| Compound | Case | Method | Remark | ¹⁷O C_Q [MHz] |
|---|---|---|---|---|
| a-InGaZnO4 at a low density of 5.53 g/cm³ | O atom (bonded to 1 In, 1 Ga and 2 Zn; 3.77 Å from the defect) at an O vacancy (charge 0; the missing O was bonded to 3 In and 1 Zn; nearest metals In at 1.7 Å, Zn at 2.0 Å, In at 2.5 Å, In at 2.9 Å and In at 2.9 Å) | LAK on r²SCAN geometries | such values missed their lab check; a learned potential made the glass | 2.12 |